Calculated properties

With optB88-vdW on rev-vdW-DF2 geometries, we obtain for an ordered monolayer of the thiol C6H5F9S (R-SH → RS* + ½ H2, R = 1H,1H,2H,2H-perfluorohexyl) on clean Cu(111) (grafting density 2.6 molecules/nm², 1 per simulation cell) (remark: not checked against measurements; without the metal adatoms that real thiolates bind) a reaction energy per molecule (from the uncoated surface and the gas, negative if favourable) of -1.65 eV.